Calculated properties

Task: estimate the DFT (LDA) result for S4Se3Zn7 (space group No. 8).
Answer: calculated largest energy gap near the Fermi level 1.380 eV and calculated E_gap (HOMO-LUMO) 1.380 eV